GGA-PBEsol gives a neutral copper-on-gold antisite defect (site 2 of 7) in orthorhombic CuAu14Ge (Amm2, orthorhombic) (32-atom supercell) a DOS near E_F (about ±0.4 eV) of 0.326 states/eV per atom. HSE12 gives a (110) slab of chalcopyrite zinc tin nitride (8.4 Å thick layer) a theoretical minimum vertical band gap of 1.833 eV. HSE predicts that a (010) slab of monoclinic LaSrO4 (Cm, monoclinic) (6.1 Å thick layer) (remark: doubtful: it includes the strain energy of another functional's geometry) has a surface energy per unit area of 0.69 J m⁻². HSE gives a (0001) slab of hexagonal Sn3Pd2 (P6_3/mmc, hexagonal) (19.5 Å thick layer) a DOS near E_F (about ±0.2 eV) of 0.366 states/eV per atom. HSE predicts that nitrogen-site boron (next to 3 Hf and 3 Nb) in hexagonal NbHfN2 (P-6m2, hexagonal) (1/24 substitution) has a substitution energy E_sub of 1.90 eV. GGA-PBEsol gives a (10-10) slab of hexagonal AlZn3Sc2 (P6_3/mmc, hexagonal) (13.6 Å thick layer) an E_vac − E_F of 3.57 eV. r²SCAN predicts that monoclinic AlCo3WTi2Ge2 (Pm, monoclinic) (remark: doubtful) has a ΔH_f of -0.27 eV per atom. HSEsol gives monoclinic Ni3Ca2O8 (C2/m, monoclinic) a theoretical minimum vertical band gap of 2.717 eV.